DFT results

Zn(0001) on TaSi2(11−21) (C40 structure) by r²SCAN+rVV10 → interfacial cleavage energy 2.29 J m⁻², contact angle θ 0 deg, interfacial spacing d 1.85 angstrom